[one-shot HSE06 on r²SCAN+rVV10 orbitals and geometries] a free-standing (111) film of 3 cation layers cut from monoclinic (P21/c) ZrO2, with 4 H2O taken up on each face per 49 Å² cell (remark: the same calculation in r2SCAN+rVV10 missed its lab check): surface formation energy (mean of both faces, relative to the crystal and free H2O at 0 K) = -0.08 J/m2, total-energy change on adsorption per H2O added to the pristine slab (negative if stabilizing) = -1.006 eV
[r²SCAN on r²SCAN+rVV10 geometries] a free-standing (100) film of 6 cation layers cut from monoclinic (P21/c) HfO2, with 2 × (O added as a peroxide) on each face per 27 Å² cell (remark: not checked against measurements): surface formation energy (mean of both faces, relative to the crystal and free O2 at 0 K) = 2.31 J/m2, relative energy (references: bulk monoclinic P21/c and free O2, 0 K) = 654.3 meV per cation, reaction energy per O added to the bare film as a peroxide from O2 (negative if favourable) = 0.295 eV, absolute difference in E_vac between the top and bottom surfaces = 0.01 eV